Computed values

Within r²SCAN, an O atom (bonded to 1 In and 3 Zn; 3.55 Å from the defect) at an O vacancy (charge 0; the missing O was bonded to 2 In and 2 Zn; nearest metals In at 2.1 Å, In at 2.1 Å, Zn at 2.5 Å, Zn at 2.6 Å and Ga at 3.7 Å) in low-density non-crystalline InGaZnO₄ (mass density 5.24 g/cm³) (remark: not checked against measurements; a learned potential made the glass; includes a lasting rearrangement of the glass; with the core hole its sign may differ) is found to have an initial-state O 1s binding-energy shift (relative to its element's mean in the defect-free film) of 0.38 eV and an initial-state O 1s binding-energy shift (relative to the same atom without the defect) of -0.41 eV.